## Sc2Ni2Sn [P4/mbm]
r2SCAN meta-GGA results
K0: 112 GPa

## triclinic NiV₃S₆ [#2]
HSE06 hybrid DFT results
computed Eg (direct): 0.57 eV